Computed values

Formula & Space group & Case & measured & Functional & Remark & Surface energy [J/m²] \\
\hline
CuPt-ordered AlAs$_{2}$Ga & - & (11$\bar{2}$0)-oriented surface, 10.0 Å film & - & MACE-MPA-0 (machine-learned potential) & - & 0.62 \\
WC-type CTa & P$\bar{6}$m2, hexagonal & (11$\bar{2}$0)-oriented surface, 4.5 Å film & CTa (phase not stated): mean surface energy = 1.29 J/m² (1373 K) & PBE & doubtful: it includes the strain energy of another functional's geometry & 2.71 \\
CaMg2Sb2 & P-3m1 & (0001) surface, 14.9 Å film & - & PBE+D3(BJ) & doubtful: it includes the strain energy of another functional's geometry & 0.75 \\
low-temperature covellite (CuS) & - & (001)-oriented surface, 21.9 Å film & - & PET-OMat-S (machine-learned potential) & - & 0.59 \\
BaSr4 & R-3m & (0001) surface, 17.2 Å film & - & r2SCAN & - & 0.37 \\
MgZnO2 & P4/mmm & (110) surface, 12.6 Å film & - & PBEsol & - & 1.08 \\
aurostibite (AuSb$_{2}$) & - & (001)-oriented surface, 10.2 Å film & - & r2SCAN+D4 & doubtful: it includes the strain energy of another functional's geometry & 0.49 \\
O$_{2}$Ti-II & Pbcn, orthorhombic & (100)-oriented surface, 6.9 Å film & O2Ti (rutile, P42/mnm): mean surface energy = 2.2 J/m² (anhydrous surface) & LDA & - & 1.66 \\
CoSiTi & Pnma, orthorhombic & (010)-oriented surface, 7.3 Å film & - & PBE & doubtful: it includes the strain energy of another functional's geometry & 2.56 \\
BiLu$_{2}$Pt$_{2}$Sb & R3m, rhombohedral & (11$\bar{2}$0)-oriented surface, 4.6 Å film & - & PBE & doubtful: it includes the strain energy of another functional's geometry & 1.10 \\
Au$_{3}$Li & Pm$\bar{3}$m, cubic & (111)-oriented surface, 9.2 Å film & - & RPBE+D3 & doubtful: it includes the strain energy of another functional's geometry & 1.45 \\
C$_{3}$Hf$_{2}$Ti & Immm, orthorhombic & (001)-oriented surface, 19.1 Å film & - & SevenNet-0 (machine-learned potential) & - & 3.19 \\
monoclinic LiO$_{2}$Y & P2$_{1}$/c, monoclinic & (010)-oriented surface, 6.1 Å film & - & PBE & doubtful: it includes the strain energy of another functional's geometry & 1.32 \\
Na2CuF4 & P21/c & (010) surface, 9.2 Å film & - & PBEsol & - & 0.46 \\
K$_{2}$O$_{7}$Zn$_{6}$ & P4$_{2}$/mnm, tetragonal & (110)-oriented surface, 7.7 Å film & - & PBEsol+D3 & - & 1.49 \\
hcp Ag & - & (11$\bar{2}$0)-oriented surface, 8.8 Å film & Ag (Fm-3m): mean surface energy = 1.14 J/m² (crystal-vapour) & WC & doubtful: it includes the strain energy of another functional's geometry & 1.08 \\